DFT results

In substituting for Mo in free-standing monolayer 2H-MoSe2 by hybrid DFT (HSE06) (remark: may be a broken-symmetry spin state; such sites, shapes and spins missed their lab check) => total spin moment, charge state -2 1 μ_B
Pd substituting for W in free-standing monolayer 2H-WS2 by hybrid DFT (HSE06) (remark: the spin is unsure; may be a broken-symmetry spin state; such sites, shapes and spins missed their lab check) => total spin moment, charge state 0 0.0 μ_B
vacant O site near the junction of Si2N2O with the (001) surface of Si, 0.1 Å into the Si from interface 2, at a site bonded to 2 Si by hybrid DFT (HSE06) (remark: one site in one model) => spin-only total magnetic moment of the supercell, charge state 0 0.00 μ_B, minimum silicon–silicon separation across the vacancy in the 0 charge state 2.47 Å
Te vacancy filled by CN in a freestanding 2H-MoTe2 monolayer by hybrid DFT (HSE06) (remark: may be a broken-symmetry spin state; such sites, shapes and spins missed their lab check) => total spin moment, charge state 0 1 μ_B, total spin moment, charge state -2 1 μ_B
near-interface N dangling bond back-bonded to three Ga atoms in Al2O3/GaN(0001), 1.2 Å into the GaN from interface 2, the N face, (000-1), of GaN against Al2O3 by hybrid DFT (HSE06) (remark: one site in one model) => spin-only total magnetic moment of the supercell, charge state 0 1 μ_B, shortest bond distance from the N atom, to a neighbouring Ga, charge state 0 1.937 Å, IAO partial charge on N (charge state 0) -0.57 e, Hirshfeld spin moment of the N atom carrying the most spin, charge state 0 0.77 μ_B
vacant O site near the junction of Si4O5N2 with the (001) surface of Si, 0.6 Å into the amorphous Si4O5N2 from interface 1, at a site bonded to 2 Si by hybrid DFT (HSE06) (remark: one site in one model) => spin-only total magnetic moment of the supercell, charge state +2 0.00 μ_B, minimum silicon–silicon separation across the vacancy in the +2 charge state 4.64 Å
O vacancy near the amorphous SiO2/amorphous InGaZnO4 interface (model 2), 2.1 Å into the amorphous InGaZnO4 from interface 2, at a site bonded to 1 Ga + 2 In + 1 Zn by hybrid DFT (HSE06) (remark: one site in one model; a charge may be bound only by the small cell) => spin-only total magnetic moment of the supercell, charge state +1 1 μ_B, d_min(Ga-In) across the vacancy, q = +1 3.17 Å, Hirshfeld spin moment of the In atom carrying the most spin, charge state +1 0.12 μ_B
Ge replacing Zn, plus added H, near the interface of an amorphous Al2O3 layer on amorphous InGaZn4O7, 2.3 Å into the amorphous InGaZn4O7 from interface 1 by hybrid DFT (HSE06) (remark: one site in one model) => spin-only total magnetic moment of the supercell, charge state +2 1 μ_B, Hirshfeld spin moment of the Ge atom carrying the most spin, charge state +2 0.42 μ_B
one Re atom on free-standing pristine monolayer 1T-SnS2, where it lands by r2SCAN+rVV10 => total spin moment M_tot 1 μ_B
P_Se point defect in suspended monolayer GaSe by hybrid DFT (HSE06) (remark: such sites, shapes and spins missed their lab check) => total spin moment, charge state -1 0.0 μ_B, nearest-neighbour P–Ga distance in charge state -1 2.33 Å, Bader charge of the P atom in charge state -1 -0.83 e
oxygen vacancy (V_O) close to the interface between amorphous Al2O3 and amorphous In3GaZn2O8, 0.6 Å into the amorphous In3GaZn2O8 from interface 2, at a site bonded to 1 Al + 1 Ga + 1 In by hybrid DFT (HSE06) (remark: one site in one model) => spin-only total magnetic moment of the supercell, charge state 0 0.00 μ_B, d_min(Al-In) across the vacancy, q = 0 2.89 Å
V_O near the a-HfO2/1L-MoS2 interface, 1.1 Å into the amorphous HfO2 from interface 1, at a site bonded to 2 Hf by HSE06+D3(BJ) (remark: one site in one model; the defect moves or rebonds away from this site) => spin-only total magnetic moment of the supercell, charge state 0 0.00 μ_B, minimum hafnium–hafnium separation across the vacancy in the 0 charge state 3.28 Å
an O vacancy near the interface of amorphous HfO2 on amorphous InGaZn4O7, 5.1 Å into the amorphous InGaZn4O7 from interface 2, at a site bonded to 2 Ga + 2 Zn by hybrid DFT (HSE06) (remark: one site in one model) => spin-only total magnetic moment of the supercell, charge state 0 0.00 μ_B, d_min(Ga-Zn) across the vacancy, q = 0 2.70 Å
an O vacancy with 2 N in place of 2 O beside it near the interface of amorphous Al2O3 on amorphous InGaZnO4, 2.0 Å into the amorphous Al2O3 from interface 1 by hybrid DFT (HSE06) (remark: one site in one model) => spin-only total magnetic moment of the supercell, charge state +2 0.00 μ_B
O vacancy with added N near the interface of orthorhombic Hf0.5Zr0.5O2(100) on amorphous SiO2, 0.7 Å into the orthorhombic Hf0.5Zr0.5O2 from interface 1 by hybrid DFT (HSE06) (remark: one site in one model) => spin-only total magnetic moment of the supercell, charge state +2 1 μ_B, shortest bond distance from the N atom, to a neighbouring O, charge state +2 1.341 Å, IAO partial charge on N (charge state +2) -0.31 e, Hirshfeld spin moment of the N atom carrying the most spin, charge state +2 0.56 μ_B
regular C-C bond with added H near the interface of SiO2 on the polar faces of 4H-SiC (model 4), 1.1 Å into the 4H-SiC from interface 1, the Si face, (0001), of 4H-SiC against SiO2 by hybrid DFT (HSE06) (remark: one site in one model; the defect moves or rebonds away from this site) => spin-only total magnetic moment of the supercell, charge state -1 0.00 μ_B, shortest bond distance from the H atom, to a neighbouring C, charge state -1 1.095 Å, IAO partial charge on H (charge state -1) 0.16 e
silicon vacancy (V_Si) in the vicinity of the Si(001)-Si3N4 interface, 5.5 Å into the Si from interface 2, at a site bonded to 4 Si by hybrid DFT (HSE06) (remark: one site in one model) => spin-only total magnetic moment of the supercell, charge state -1 1 μ_B, minimum silicon–silicon separation across the vacancy in the -1 charge state 2.62 Å, Hirshfeld spin moment of the Si atom carrying the most spin, charge state -1 0.22 μ_B
O vacancy with 2 added H atoms near the amorphous Al2O3/bixbyite In2O3(001) interface, 1.9 Å into the amorphous Al2O3 from interface 1 by hybrid DFT (HSE06) (remark: one site in one model) => spin-only total magnetic moment of the supercell, charge state +2 0.00 μ_B
Ag on Pd's site beside a vacancy of Se in free-standing monolayer PdSe2 (pentagonal) by hybrid DFT (HSE06) (remark: such sites, shapes and spins missed their lab check) => total spin moment, charge state -1 0.0 μ_B, nearest-neighbour Ag–Se distance in charge state -1 2.51 Å, Bader charge of the Ag atom in charge state -1 0.31 e
a regular O atom (as a self-trapping site) near the interface of amorphous HfO2 on amorphous In3GaZn2O8, 6.2 Å into the amorphous HfO2 from interface 2, at a site bonded to 2 Hf by hybrid DFT (HSE06) (remark: one site in one model) => spin-only total magnetic moment of the supercell, charge state +1 1 μ_B, Hirshfeld spin moment of the O atom carrying the most spin, charge state +1 0.59 μ_B
S-site I in free-standing 1T-HfS2 single layer by hybrid DFT (HSE06) (remark: a carrier spreads over the cell; such sites, shapes and spins missed their lab check) => total spin moment, charge state 0 1 μ_B, nearest-neighbour I–Hf distance in charge state 0 3.04 Å, Bader charge of the I atom in charge state 0 -0.56 e
interstitial Ru in Si-rich a-SiN:H (13 at.% H), charge 0, mean over cells by DFT (r2SCAN) (remark: the glass is a bond-switching model) => transition-state total magnetic moment for migration 0 μ_B, NN distance of Ru (migration transition state, TS) 2.06 Å, distortion energy of the amorphous matrix at the saddle point for migration 3.70 eV
O vacancy near the SiO2/Si0.75Ge0.25(001) interface, Si0.75Ge0.25 coherently strained to Si, 0.7 Å into the amorphous SiO2 from interface 2, at a site bonded to 2 Si by hybrid DFT (HSE06) (remark: one site in one model) => spin-only total magnetic moment of the supercell, charge state +2 0.00 μ_B, minimum silicon–silicon separation across the vacancy in the +2 charge state 4.74 Å
oxygen vacancy (V_O) close to the interface between amorphous Al2O3 and amorphous SiO2, 5.2 Å into the amorphous Al2O3 from interface 1, at a site bonded to 4 Al by hybrid DFT (HSE06) (remark: one site in one model) => spin-only total magnetic moment of the supercell, charge state 0 0.00 μ_B, minimum aluminum–aluminum separation across the vacancy in the 0 charge state 2.73 Å
W substituting for Se in free-standing monolayer 2H-WSe2 by hybrid DFT (HSE06) (remark: such sites, shapes and spins missed their lab check) => total spin moment, charge state +2 0.0 μ_B, total spin moment, charge state +1 1 μ_B, total spin moment, charge state 0 2 μ_B, total spin moment, charge state -1 1 μ_B
Co on N's site in free-standing monolayer h-BN by hybrid DFT (HSE06) (remark: such sites, shapes and spins missed their lab check) => total spin moment, charge state -1 1 μ_B, nearest-neighbour Co–B distance in charge state -1 1.84 Å, Bader charge of the Co atom in charge state -1 -0.70 e
vacant O site near the interface of SiO2 on Si3N4, 4.1 Å into the amorphous SiO2 from interface 2, at a site bonded to 2 Si by hybrid DFT (HSE06) (remark: one site in one model) => spin-only total magnetic moment of the supercell, charge state -2 0.00 μ_B, minimum silicon–silicon separation across the vacancy in the -2 charge state 4.47 Å
Si dangling bond (backed by two Ge and one O) with B in place of the Si near the interface of HfO2/SiO2 on Si0.75Ge0.25(001) strained to Si, 0.4 Å into the Si0.75Ge0.25 from interface 4, the lower (001) face of Si0.75Ge0.25 against SiO2 by hybrid DFT (HSE06) (remark: one site in one model) => spin-only total magnetic moment of the supercell, charge state 0 0.00 μ_B, shortest bond distance from the B atom, to a neighbouring O, charge state 0 1.334 Å, IAO partial charge on B (charge state 0) 0.08 e
a Ge vacancy near the interface of pseudomorphic Si0.5Ge0.5 on Si(001), 4.9 Å into the Si0.5Ge0.5 from interface 1, at a site bonded to 2 Ge + 2 Si by hybrid DFT (HSE06) (remark: one site in one model) => spin-only total magnetic moment of the supercell, charge state -1 1 μ_B, d_min(Si-Ge) across the vacancy, q = -1 2.77 Å, Hirshfeld spin moment of the Si atom carrying the most spin, charge state -1 0.26 μ_B
Ga dangling bond (backed by three N) with added O near the interface of SiO2 on the polar faces of GaN, 0.6 Å into the GaN from interface 1, the Ga face, (0001), of GaN against SiO2 by hybrid DFT (HSE06) (remark: one site in one model; the passivant also bonds to other atoms) => spin-only total magnetic moment of the supercell, charge state 0 1 μ_B, shortest bond distance from the O atom, to a neighbouring Ga, charge state 0 1.96 Å, IAO partial charge on O (charge state 0) -0.52 e, Hirshfeld spin moment of the O atom carrying the most spin, charge state 0 0.66 μ_B
one Br atom on substrate-free graphene with a hexagonal six-vacancy cluster and O_C substitutions at its 6 rim sites, where it lands by RPBE-D3(0) on r2SCAN+rVV10 geometries => net spin magnetic moment μs 1 μ_B
one H atom on free-standing pristine hexagonal bilayer SiO2, at the transition state for passing through by RPBE-D3(0) on r2SCAN+rVV10 geometries => net spin magnetic moment μs 1 μ_B